Computed values

| Formula | Symmetry | System | Method | Remark | γ_surf [J/m2] |
|---|---|---|---|---|---|
| Ba4SbTe2Br | I4/mmm | (100)-oriented surface, 3.4 Å thick film | rev-vdW-DF2 | doubtful: it includes the strain energy of another functional's geometry | 0.4 |
| YGe3 | Cmcm | (100) surface, 8.0 Å film | r²SCAN | - | 1.2 |
| Ca3Pd2Sn3 | C2/m | (010) surface, 11.5 Å film | PET-OMAD-S (machine-learned potential) | - | 1.0 |
| Ti7Sn4 | R-3m | (10-11)-oriented surface, 9.5 Å thick film | PBEsol | - | 1.8 |
| Zr3Se | I-4 | (100)-oriented surface, 11.0 Å thick film | r2SCAN+D3(BJ) | - | 2.0 |
| Co5InAl4 | P4/mmm | (101) surface, 11.1 Å film | MACE-MPA-0 (machine-learned potential) | - | 2.3 |
| MnAl3 | P42/mnm | (100) surface, 6.2 Å film | PBEsol | - | 1.9 |
| Ti5Se4 | I4/m | (001)-oriented surface, 6.9 Å thick film | r²SCAN | - | 1.3 |